{"compound": "Sr3Sc4O9", "space_group": "R3", "system": "O vacancy, site 9b at 0.01 0.57 0.03, in the growth that favours it most", "method": "r2SCAN with HSE06 band edges", "remark": "The perfect crystal gains by a distortion that a defect or a carrier set off in another calculation, so it is probably unstable at 0 K, and these numbers are for the undistorted form", "formation energy with Fermi level in mid gap [eV]": -2.05}
{"compound": "Nb3Al2N", "space_group": "P4_132, no. 213", "system": "neutral Nb vacancy (V_Nb), μ_Nb at the Nb-rich limit", "method": "r2SCAN meta-GGA", "unrelaxed formation energy [eV]": 3.19, "change of net moment [μB]": 0.0}
{"compound": "Ta2CTe2", "space_group": "P-3m1", "method": "r2SCAN+rVV10", "computed band gap [eV]": 0.00}
{"compound": "Ag2HgSiS4", "space_group": "Pmn2_1, no. 31", "system": "antisite S on the Si sublattice (S_Si)", "method": "r2SCAN with HSE06 band edges", "transition level above valence band (+2/+1) [eV]": 0.34, "transition level below conduction band (+2/+1) [eV]": 1.32, "transition level above valence band (+1/0) [eV]": 0.65, "transition level below conduction band (+1/0) [eV]": 1.00}
{"compound": "Sr2ZrO4", "space_group": "Pbam, no. 55", "system": "N replacing O (N_O), Wyckoff site 4g, x = 0.21, y = 0.05, z = 0", "method": "r2SCAN with HSE06 band edges", "remark": "further charges may be stable", "zero phonon line (electron capture at charge 0) [eV]": 3.10, "relaxation energy (electron capture at charge 0) [eV]": 1.37, "mean phonon energy (electron capture at charge 0) [meV]": 47, "lower bound on the Huang Rhys factor (electron capture at charge 0)": 29.2, "classical barrier to nonradiative capture (electron capture at charge 0) [eV]": 0.55, "emission peak if radiative (electron capture at charge 0) [eV]": 1.73}
{"compound": "monoclinic HfO2", "system": "interstitial Ta diffusion, charge state +5", "method": "RPA+ on r2SCAN's orbitals", "remark": "this method missed its lab check", "migration barrier (along [1 0 1]) [eV]": 2.54}
{"compound": "monoclinic Nb6C5", "system": "neutral Nb vacancy (V_Nb), Wyckoff position 8j (0.24, 0.18, 0.25), Nb-rich limit", "method": "r2SCAN meta-GGA", "unrelaxed formation energy [eV]": 4.45, "change of net moment [μB]": 0.0}
{"compound": "CaCu2O3", "space_group": "Cmmm, no. 65", "system": "neutral Cu vacancy (V_Cu), μ_Cu at the Cu-rich limit", "method": "r2SCAN meta-GGA", "unrelaxed formation energy [eV]": 3.09, "change of net moment [μB]": 1}
{"compound": "DyZn2(101)", "space_group": "Imma, no. 74", "system": "top layer 2 Zn, then 2 Zn", "method": "r2SCAN meta-GGA", "work function [eV]": 3.75}
{"compound": "3C-SiC", "system": "La replacing C (La_C), Δμ at the growth limit of lowest defect ΔH_f", "method": "r2SCAN with HSE06 band edges", "remark": "further charges may be stable", "formation energy with Fermi level at valence band top (charge +3) [eV]": 8.06, "formation energy with Fermi level at valence band top (charge +2) [eV]": 9.07, "formation energy with Fermi level at valence band top (charge +1) [eV]": 10.94, "formation energy with Fermi level at valence band top (charge 0) [eV]": 12.84, "formation energy with Fermi level at valence band top (charge -1) [eV]": 15.46}
{"compound": "TlBiTe2(0001)", "space_group": "R-3m, no. 166", "system": "top layer half a plane of Tl, then Te, from the bulk band edges", "method": "HSE06 hybrid DFT", "ionization potential [eV]": 4.01}
{"compound": "CaAl2Si2-type BaMg2As2", "system": "interstitial H (H_i)", "method": "HSE06 hybrid DFT", "transition level above valence band (+1/-1) [eV]": 0.82, "transition level below conduction band (+1/-1) [eV]": 0.85}
{"compound": "Zn3(BO3)2", "space_group": "P-1", "system": "(001) surface, ending in O over ZnB, from the bulk band edges", "method": "r2SCAN meta-GGA", "ionization potential [eV]": 7.27}
{"compound": "SrZr(PO4)2", "space_group": "P-1, no. 2", "system": "Mn replacing Zr (Mn_Zr)", "method": "r2SCAN with HSE06 band edges", "remark": "further charges may be stable", "transition level above valence band (0/-1) [eV]": 2.63, "transition level below conduction band (0/-1) [eV]": 3.47, "transition level above valence band (-1/-2) [eV]": 3.61, "transition level below conduction band (-1/-2) [eV]": 2.49}
{"compound": "Ba8RhPd5", "space_group": "I-4, no. 82", "system": "neutral Ba vacancy (V_Ba), at (0.06, 0.19, 0.31), Wyckoff 8g, in the Ba-rich regime", "method": "r2SCAN meta-GGA", "unrelaxed formation energy [eV]": 2.53, "change of net moment [μB]": 0.0}
{"compound": "Nb5Cu4Si4(100)", "space_group": "I4/m, no. 87", "system": "top layer half a plane of Si, then Nb", "method": "r2SCAN meta-GGA", "work function [eV]": 4.44}
{"compound": "dolomite-type MgSn(BO3)2", "system": "neutral Mg vacancy (V_Mg), μ_Mg at the Mg-rich limit", "method": "r2SCAN meta-GGA", "unrelaxed formation energy [eV]": 11.41, "change of net moment [μB]": 2}
{"compound": "BiAuS2", "space_group": "Pm, no. 6", "method": "r2SCAN+rVV10", "energy above hull [meV/atom]": 83, "cohesive energy [eV/atom]": 3.35, "density [g/cm³]": 7.99, "formation energy with spin-orbit coupling [eV/atom]": -0.148}
{"compound": "Heusler Ir2MnGa(110)", "system": "top layer Ir2MnGa, then Ir2MnGa", "method": "r2SCAN meta-GGA", "moment within spheres of topmost atoms (Mn) [μB]": 3.98}
{"compound": "RbSm3F10", "space_group": "Fm-3m", "system": "(110) surface, ending in F (out of 5 F) over 2 F, 2 Sm, 4 F (out of 5 F) and Rb2Sm2F6", "method": "r2SCAN meta-GGA", "surface energy [J/m²]": 0.65}
{"compound": "Y4RhIr2(01-12)", "space_group": "R-3m, no. 166", "system": "top layer half a plane of Rh, then 2 Y", "method": "r2SCAN meta-GGA", "surface energy [J/m²]": 1.26}
{"compound": "Mg2Al2Se5", "space_group": "P-3m1, no. 164", "system": "Mg vacancy (V_Mg)", "method": "r2SCAN+rVV10 with HSE06 band edges", "emission width at 300 K (electron capture at charge -1) [eV]": 0.40}
{"compound": "Sr2PdGa", "space_group": "R3m", "method": "r2SCAN+rVV10", "exfoliation energy [meV/Å²]": 38.7, "exfoliation energy [meV/atom]": 163, "layer states at Fermi level [per eV per atom]": 0.72, "layer work function [eV]": 2.83, "layer net moment [μB per formula unit]": 0.37}
{"compound": "SrHg2(011)", "space_group": "Imma, no. 74", "system": "top layer Hg, then Sr", "method": "r2SCAN meta-GGA", "work function [eV]": 2.90}